Computed values

Within WC, LaRuRhAs$_2$ (I-4m2) (cell parameters taken from CaRuRhAs$_2$) is found to have a density of states within about 0.2 eV of the Fermi level of 0.570 states/eV per atom.
Within DFT-PBEsol, Ti$_4$TaAg$_3$Al$_2$ (P4mm) (cell parameters taken from Ti$_4$TaRu$_3$Al$_2$) is found to have a density of states within about 0.2 eV of the Fermi level of 0.981 states/eV per atom, a spin polarisation near the Fermi level of 1.96 % and a largest spin moment on one atom of 0.469 μB.
Ca$_2$CuNiIn$_4$ (Amm2) was studied in DFT (LDA), where its density of states within about 0.2 eV of the Fermi level equals 0.410 states/eV per atom.
CoNiAgIr (Pmm2) was studied in DFT-PBEsol, where its density of states within about 0.2 eV of the Fermi level equals 1.388 states/eV per atom, its mean Fermi velocity equals 2.151 10⁵ m/s, its spin polarisation near the Fermi level equals -38.08 %, its shear modulus (Hill average) equals 73.41 GPa, its Young's modulus (Hill average) equals 195.5 GPa and its largest spin moment on one atom equals 1.656 μB.
MnFe$_5$ (F-43m) (pressure: 5 GPa) was studied in optB88-vdW, where its density of states within about 0.2 eV of the Fermi level equals 0.952 states/eV per atom, its spin polarisation near the Fermi level equals 10.97 % and its largest spin moment on one atom equals 3.285 μB.
Within TM, ZrTaMo2 (Fm-3m) (on the lattice of ZrTaNb2) is found to have a density of states within about 0.2 eV of the Fermi level of 1.355 states/eV per atom and a mean Fermi velocity of 4.558 10⁵ m/s.
ZrNbW$_2$N$_2$ (Amm2) was studied in optPBE-vdW, where its density of states within about 0.2 eV of the Fermi level equals 0.634 states/eV per atom.
PdPtSi2 (Pmc21) (on the lattice of CoPtSi2) was studied in BEEF-vdW, where its density of states within about 0.2 eV of the Fermi level equals 0.270 states/eV per atom.